First-principles data

the gas-phase dissociative ionization e⁻ + InHMeCl → InHMe⁺ + Cl + 2 e⁻ was studied in ωB97M-V//ωB97X-D3(BJ) (remark: not checked against measurements), where its thermochemical reaction threshold ΔE(0 K) equals 10.51 eV. FE o-phase HfO2 (Pca2_1) containing clusters of adjacent substitutional La atoms (12.5% of cations) and compensating O vacancies (3.12% of O sites) (stress-free, Hf28La4O62 cell, single domain, axis 1 the long one and 3 along the polarization as counted from fluorite) was studied in DFT-PBEsol (remark: not checked against measurements; the polar phase is strongly distorted), where its 31 component of the piezoelectric stress tensor e equals -0.30 C m⁻², its 32 component of the piezoelectric stress tensor e equals -1.10 C m⁻², its 15 component of the piezoelectric stress tensor e equals 0.41 C m⁻² and its 24 component of the piezoelectric stress tensor e equals 1.47 C m⁻². The (H_i–B_Si) defect complex in zircon-type HfSiO4 (in its lowest form at each charge) was studied in hybrid DFT (HSE06) (remark: not checked against measurements), where its defect relaxation volume for q = 0 equals -2.4 Å^3, its strain derivative of the formation energy in charge state 0 under tensile biaxial strain in the (001) plane equals 5 meV/%, its dE_f/dε for uniaxial stress ∥ [100] (ε > 0 in tension, q = 0, min. over orientations) equals -37 meV/% and its strain derivative of the defect formation energy for uniaxial stress along [100] (tensile strain positive), charge state 0, maximum over defect orientations equals 42 meV/%. the aqueous cleavage of the Si-N bond of Si(NH2)3-N(SiH3)2 (a cluster model of silicon nitride) by acetic acid (3 further explicit waters, etchant at 1 mol/L, associative path) was studied in ωB97M-V/SMD//B3LYP-D4 (remark: this method missed its lab check), where its electronic energy of the pre-reaction complex with respect to the separated reactants equals -50.2 kJ/mol, its electronic energy of the first saddle point (Si–O bond formation) measured from the separated reactants equals -17.0 kJ/mol, its electronic energy change from the separated reactants to the first intermediate (adduct) equals -58.1 kJ/mol, its E_el(TS2, 3 H transfers) − E_el(separated reactants) equals -12.4 kJ/mol, its ΔE_elec of INT2 (adduct) vs. separated reactants equals -124.1 kJ/mol and its ΔE‡_elec (separated reactants → TS3, Si–O bond formation) equals -76.5 kJ/mol. Within DFT-PBEsol, tin replacing rhodium at the pure edge (1/2)⟨110⟩ dislocation in Rh (Fm-3m) (Burgers vector 1/2⟨110⟩, line along ⟨112⟩, glide plane (111), one defect per 9.3 Å of line) (remark: the same calculation in r2SCAN missed its lab check in other metals) is found to have a binding energy to the dislocation (positive = attractive) of 0.68 eV. *Al(N(CH3)2)2 + *CuI → *Al(N(CH3)2)2I + *Cu over θ-CuAl2(001) (Al-terminated) was studied in harmonic transition-state theory on rev-vdW-DF2 (remark: this method missed its lab check on barriers), where its log10 of the forward reaction rate per site in s⁻¹ at unit coverages and 200 °C equals 6.3, its log10 of the forward reaction rate per site in s⁻¹ at unit coverages and 300 °C equals 7.3 and its log10 of the forward reaction rate per site in s⁻¹ at unit coverages and 400 °C equals 8.0. Within DFT-PBEsol, C randomly substituted for Si in CoSi (P213) (6.2 per 100 lattice sites, or 12% of the Si sites) is found to have a typical nearest-neighbor distance d(C–C) of 3.10 Å, a typical shortest C–Si distance for each C atom of 2.58 Å, a typical shortest C–Co distance for each C atom of 1.94 Å, a typical nearest-neighbor distance d(Si–Si) of 2.65 Å, a typical shortest Si–Co distance for each Si atom of 2.25 Å and a typical nearest-neighbor distance d(Co–Co) of 2.54 Å. Within ωB97M-V//ωB97X-D3(BJ), gaseous WFCl2 (name: dichlorofluorotungsten) (remark: the doublet is spin-contaminated, so the true gap may differ much) is found to have an electronic spin-state splitting E_doublet − E_quartet of 0.31 eV. Within r2SCAN+rVV10, P21/c HfO2 with 3.12% of the cations replaced by Mg, charge-balanced by O vacancies at 1.56% site concentration (clamped to the polar phase's (111) plane at +3% biaxial strain, in its own lowest orientation, one quasi-random Hf31MgO63 cell) is found to have an average transverse effective charge Z*_T of Mg of 2.29 e, an average transverse effective charge Z*_T of Hf of 5.12 e and an average transverse effective charge Z*_T of O of -2.55 e. 1,2,4-triazole adsorbed on amorphous Al2O3 surface bearing 7.2 OH groups per nm² (1.11 nm² cell) was studied in transition-state theory on r2SCAN+rVV10 (remark: not checked against measurements; includes a surface proton's move; one patch of a glass that a learned potential made; the slab has a lower form), where its Arrhenius E_des for intact molecular desorption at 250 °C equals 1.48 eV, its log10 of the frequency factor for molecular desorption in s⁻¹ at 250 °C equals 17.9, its log10 of the molecular desorption rate constant in s⁻¹ at 150 °C equals 0.3, its log10 of the molecular desorption rate constant in s⁻¹ at 250 °C equals 3.7, its log10 of the molecular desorption rate constant in s⁻¹ at 350 °C equals 5.9 and its log10 of the molecular desorption rate constant in s⁻¹ at 450 °C equals 7.6. Within DD-PBE0, the N_O defect in a-In-Ga-Zn-O with a cation ratio of In:Ga:Zn = 2:1:1 (at an O site originally bonded to Ga at 1.83 Å, Ga at 1.88 Å, In at 2.12 Å) (remark: a learned potential made the glass; not checked against measurements, and a related check on crystals missed; a single hole may be bound too weakly; one site in one model) is found to have an effective Hubbard correlation energy U of the defect of -0.20 eV. Within rev-vdW-DF2 with HSE06 band edges, Ge_Zn in ZnTe (with the pure elements as reservoirs) (remark: not checked against measurements) is found to have a formation energy with the Fermi level at midgap of 1.74 eV and a most stable charge state with the Fermi level at midgap of 0.00 e. Within hybrid DFT (HSE06), a Si dangling bond (backed by three Si, a centre of the Pb family) near the interface of SiO2 on Si(001) under 1.5% biaxial compression (0.9 Å into the Si from interface 1) (remark: one site in one model; one charge is only metastable; this method failed its lab check) is found to have a vertical charge transition level above the Si VBM (charge +1 → 0) of 0.20 eV, a Franck-Condon relaxation energy in charge state 0 after the vertical transition from +1 of 0.29 eV and a configuration-coordinate difference ΔQ between the +1 and 0 charge states of 2.4 amu^½ Å. Cu_Y in cubic Y2O3 (on the 8a site with 6 O neighbours at a mean 2.28 Å) was studied in G0W0@r2SCAN + r2SCAN relaxation energies (remark: less sure for a partly filled d or f shell; the carriers may be the host's own; a charge may not be stable; the host's gap may be too narrow; a doubtful quasiparticle; not converged with the cell's size; not checked against measurements), where its E(2+/+) - E_VBM equals 0.59 eV. decomposition of adsorbed Ir(CH3)(CO)3 to adsorbed Ir(CO)3 and adsorbed CH3 on Al/Ir-terminated IrAl(110) was studied in harmonic transition-state theory on r2SCAN+rVV10//rev-vdW-DF2 (remark: the same calculation in rev-vdW-DF2 missed its lab check on barriers), where its lg(k_fwd/s⁻¹) at 200 °C equals 2.0, its lg(k_fwd/s⁻¹) at 300 °C equals 3.9, its lg(k_fwd/s⁻¹) at 400 °C equals 5.3 and its log10 of the backward rate constant in site⁻¹ s⁻¹ at 300 °C and unit coverages equals 1.9. An O atom (bonded to 2 In and 1 Ga; 3.09 Å from the defect) at interstitial H (charge +1; as a hydroxyl; nearest metals Ga at 2.4 Å, In at 2.6 Å, In at 2.7 Å, In at 2.9 Å and In at 3.0 Å) in amorphous 1:2:1 indium-gallium-zinc oxide was studied in DFT (r2SCAN) (remark: not checked against measurements; a learned potential made the glass; without the cell's charged background, about 0.2 eV higher per unit of positive charge; with the core hole its sign may differ), where its initial-state oxygen 1s core-electron binding energy minus its mean value in the film without defects equals -0.30 eV and its initial-state contribution to the O 1s binding energy shift, referenced to the same atom with no defect present equals -0.01 eV.